Computed values

At the DFT (PBEsol) level, VPt$_{3}$Zn$_{2}$ (P4/mmm, #123) shows a formation energy per atom of -0.58 eV/atom.